- amorphous-phase InGaZnO₄, H atom (neighbours Ga at 1.60 Å (which has 3 O), In at 2.19 Å (4 O); nearest O at 2.56 and 2.74 Å) at an O vacancy holding two H (charge 0; as two H on metals; the missing O was bonded to 1 In, 1 Ga and 1 Zn; nearest metals Ga at 1.8 Å, Zn at 2.2 Å, In at 2.3 Å, Zn at 2.8 Å and Ga at 3.6 Å): HSE06 on r2SCAN geometries (remark: such values missed their lab check, which had only other elements; a learned potential made the glass; includes a lasting rearrangement of the glass) ²H quadrupolar coupling constant (C_Q) 0.072 MHz, asymmetry η_Q of the quadrupole coupling tensor 0.23